First-principles data

Q: What does revPBE give for LiAg3 (P63/mmc)?
A: The enthalpy of formation is -0.14 eV/atom.

Task: estimate the rev-vdW-DF2 result for Ge2BiSbTe5 (R3m) (under 1.5 GPa pressure).
Answer: ΔV/V0 -3.961 %